Computed values

formula, space group, method, remark, alloy formation energy referenced to the I4/mmm phases of indium and aluminum [meV atom⁻¹]
AlIn, P4/mmm, PBEsol, doubtful: the cell and its end members may not have kept one structure, 167.6
ordered Al0.25In0.75, I4/mmm, PBE, doubtful: it includes the strain energy of another functional's geometry, 119.3